Fe$_6$Co, slab cut parallel to the (11$\bar{2}$0) plane, film thickness ~10 Å, {321}-oriented with respect to the parent cubic axes, Al in place of the outermost Fe by HSE06 → calculated band gap 0.00 eV
PdGaO2 (space group R-3m), (11-20) surface, 5.9 Å film by HSE06 → calculated smallest direct gap 0.718 eV
(110)-oriented HfTi$_2$AlN surface (space group Cmcm, no. 63), 6.0 Å thin film by SevenNet-l3i5 (machine-learned potential) → surface energy 1.51 J/m2
Cs$_5$CuO$_2$Te (space group P4/mmm, no. 123), substitutional Hg impurity at the Cu site (Hg$_{Cu}$), site fraction 1/4 by r2SCAN → lattice constant a 6.000 Å, lattice constant c 9.648 Å, mean distance from the doped site to its 2 nearest neighbours 1.971 Å, change in volume per atom 2.089 %
Cu$_3$SbTe$_4$ (space group Fmm2, no. 42) by PET-OMat-S (machine-learned potential) → volume 28.6 Å³/atom
In3S4 (space group Fd-3m), Ni substituting for In (4-fold site), 8.33% Ni by r2SCAN → density of states within about 0.4 eV of the Fermi level 0.193 states/eV per atom
Li$_2$TlSbBr$_6$ (space group R$\bar{3}$, no. 148), substitutional I impurity at the Br site (I$_{Br}$), site fraction 1/18 by r2SCAN+D3(BJ) → calculated widest gap near the Fermi level 2.653 eV, calculated gap between filled and empty levels 2.653 eV
MnPt5Ni6 (space group Cmmm), (010) surface, 11.2 Å film by r2SCAN → net magnetic moment 0.91 μB/atom
HfSnS$_2$Te$_2$ (space group P3m1, no. 156) by HSE06+D3(BJ) → density of states within about 0.4 eV of the Fermi level 0.247 states/eV per atom
FeCo2Ni (space group R3m), (11-20) surface, 3.7 Å film by BLYP → density of states within about 0.2 eV of the Fermi level 1.303 states/eV per atom, spin polarisation near the Fermi level -76.08 %, largest spin moment on one atom 3.000 μB
La6Rh4Pd (space group I-42m) by r2SCAN → density of states within about 0.4 eV of the Fermi level 0.615 states/eV per atom
HfTaC$_2$ (space group P3m1, no. 156) by r2SCAN → density of states within about 0.4 eV of the Fermi level 0.229 states/eV per atom
Nb3Ni5Sb5 (space group P1), Ti substituting for Nb (site 1 of 2), 1 in 6 by PBEsol → substitution energy -0.46 eV
Hf$_2$NbVN$_4$ (space group Cm, no. 8), neutral vacant N site (Va$_{N}$) (next to 4 Hf, 1 Nb and 1 V), 32-atom simulation cell by r2SCAN → density of states within about 0.4 eV of the Fermi level 0.290 states/eV per atom
Sr$_3$Nb$_4$O$_{12}$ (space group Im$\bar{3}$, no. 204), substitutional Hf impurity at the Nb site (Hf$_{Nb}$), site fraction 1/8 by r2SCAN+SOC → density of states within about 0.4 eV of the Fermi level 0.169 states/eV per atom
Mn2YSi2 (space group I4/mmm) by TM → net magnetic moment 0.72 μB/atom
Zr$_4$Cu$_2$Au$_2$AlGa$_3$ (space group Cmm2, no. 35) by PBEsol → transverse speed of sound in a polycrystal 2.621 km/s, elastic Debye temperature 328.0 K
Bi$_2$WO$_6$ (space group P4$_2$/mnm, no. 136), substitutional N impurity at the O site (N$_{O}$) (2-fold site), site fraction 1/24 by HSE06 (remark: doubtful: it includes the strain energy of another functional's geometry) → substitution energy 4.72 eV
Rh$_3$CuAl$_2$ (space group P4/mmm, no. 123), neutral vacant Rh site (Va$_{Rh}$) (8-fold site), 24-atom simulation cell by LDA → density of states within about 0.4 eV of the Fermi level 0.515 states/eV per atom
(100)-oriented ordered Sr$_{0.7}$Ca$_{0.3}$ surface (space group P$\bar{1}$, no. 2), 11.1 Å thin film by r2SCAN+D3(BJ) → work function 2.52 eV
(11$\bar{2}$0)-oriented YbZnSn surface (space group P6$_3$mc, no. 186), 9.2 Å thin film by r2SCAN+rVV10 (remark: doubtful) → density of states within about 0.2 eV of the Fermi level 1.652 states/eV per atom
PdAuAg, slab cut parallel to the (100) plane, around 9 Å in thickness, indices relative to the ordered structure's axes, outermost Ag exchanged for Cd by HSE06 → work function 4.60 eV
MgIrP (space group P31m), neutral P vacancy (next to 6 Ir and 3 Mg), 27-atom cell by r2SCAN → density of states within about 0.4 eV of the Fermi level 0.236 states/eV per atom
Cs2TlRhCl6 (space group Fm-3m), Te substituting for Cl, 1 in 24 by TASK → net spin moment of the cell 1 μB, largest spin moment on one atom 0.453 μB